First-principles data

Crystal; Space group; Method; Remark; Formation energy [eV per atom]; measured
cotunnite (lead dichloride); -; RPBE; -; -1.18; formation enthalpy = -359.6 kJ/mol (PbCl2 structure)
NiPS₃ (nickel thiophosphate); C2/m; B3LYP; it relaxed far from the starting structure; -0.47; -